Computed values

reaction MoH2Cp2* → MoH2(Cp)* + (Cp)* on Mo(321); harmonic transition-state theory on optB88-vdW//rev-vdW-DF2 (remark: the same calculation in rev-vdW-DF2 missed its lab check on barriers; the saddle has no imaginary mode on a rigid slab; it probably has a faster way to split); 200 °C forward rate constant, log10(k/s⁻¹): 12.8; 300 °C forward rate constant, log10(k/s⁻¹): 12.8; 400 °C forward rate constant, log10(k/s⁻¹): 12.7; log10 of the reverse rate constant in s⁻¹ at 300 °C, per site at unit coverages: -0.6; log10 of the reactive sticking coefficient at 300 °C: 0.0
conversion of surface-bound Me-amd and HCOOH into surface-bound HMe-amd and HCOO on ruthenium (0001), HMe-amd: N,N'-dimethylacetamidine, Me-amd: N,N'-dimethylacetamidinate; harmonic transition-state theory on r2SCAN+rVV10//rev-vdW-DF2 (remark: the same calculation in rev-vdW-DF2 missed its lab check on barriers); 200 °C forward rate constant per site at unit coverages, log10(k/s⁻¹): 11.5; 300 °C forward rate constant per site at unit coverages, log10(k/s⁻¹): 11.4; 400 °C forward rate constant per site at unit coverages, log10(k/s⁻¹): 11.4; log10 of the reverse rate constant in s⁻¹ at 300 °C, per site at unit coverages: 6.4